Calculated properties

With r2SCAN+rVV10, we obtain for a single In adatom on W(110) (remark: this method missed its lab check on metal adatoms) an atomic adsorption energy with respect to the isolated atom (negative means binding) of -3.404 eV.
Calculations on Sn on B's site beside O on N's site in free-standing monolayer h-BN with r2SCAN+rVV10 (remark: the conduction band edge is a weakly bound state; such values missed their lab check) yield a (0/1+) defect level below the bottom of the conduction band of 5.71 eV and a (1-/0) defect level below the bottom of the conduction band of 0.64 eV.
With r²SCAN, we obtain for iodine diffusing interstitially in trinickel aluminide (Pm-3m) (at rest I takes a site of Al and pushes that atom out, at the highest saddle for diffusion in three dimensions, I next to 8 Ni and 4 Al, host Ni displaced off the lattice sites) (remark: run without spin, though r2SCAN would give the crystal moments; rough, from a coarse k-mesh) a relaxation volume of 34.7 Å^3.
Calculations on an F interstitial at the Σ11 (113)/[1-10] symmetric tilt GB in NiSi<sub>2</sub> (fluorite structure) (one solute atom per 0.72 nm²) with r²SCAN (remark: not checked against measurements; the cut leaves faces that lie above the crystal's plain ones) yield a change in Griffith work of interfacial separation per solute atom (Rice-Wang, negative if embrittling), solute at the energetically preferred site on either fracture surface of -1.00 eV and a change in the Griffith work of interfacial separation due to the solute (most stable site on either fracture surface) of -0.22 J m-2.
Calculations on thermal ALD of Ir on Ir(211) from Ir(MeCp)(chd), then O2, then H2 (doses: 10 Pa for 2 s then 100 Pa for 10 s then 100 Pa for 10 s, with 5 s purges, chd: 1,3-cyclohexadiene) with a mean-field microkinetic model on optB88-vdW//rev-vdW-DF2 (worse than guessing on published processes) (remark: this model missed its lab check; every site acts as a step edge in the model; the precursor already loosens a ligand as it lands; the model has no sink for the precursor's carbon, so any that stays limits growth; unlimited, CVD-like growth from an endless supply of gas, with solid C favoured; not yet steady) yield a net growth per cycle (GPC) of Ir at 300 °C of 74 atoms/nm².
With harmonic transition-state theory on RPBE//rev-vdW-DF2, we obtain for the reaction HCl* → Cl* + H* on Si-terminated PtSi(011) (axes b < a < c) precovered with 6.3 Cl per nm² (1.58 nm² cell) (remark: the surface itself rearranges) a log10 k<sub>f</sub>(200 °C) in s⁻¹ of -2.2, a log10 k<sub>f</sub>(300 °C) in s⁻¹ of 0.1, a log10 k<sub>f</sub>(400 °C) in s⁻¹ of 1.7 and a log10 of the reactive sticking probability at 300 °C, assuming no blocking by the layer of -14.2.
With RPBE//r2SCAN+rVV10, we obtain for the etch reaction NiCl2(s) + Hacnac(g) → NiCl(acnac)(g) + HCl(g) (acnac = 4-iminopent-2-en-2-olate) of bulk NiCl2 (R-3m) (remark: only r2SCAN+rVV10 has a lab check's verdict; another spin state is close in energy) an overall reaction energy per atom removed of 0.78 eV.
Calculations on AlN, layered hexagonal, buckling suppressed by constraint, cation-site dopants Ca (8.33%) and Zr (8.33%) (clamped to the wurtzite phase's (0001) plane at +1% biaxial strain, one quasi-random Al40Ca4Zr4N48 cell) with r2SCAN+rVV10 yield a V per cation of 20.45 Å^3, a lattice constant ratio (c/a) of 1.391 and an average in-plane normal stress, (σ<sub>1</sub> + σ<sub>2</sub>)/2, tension positive of -20.8 GPa.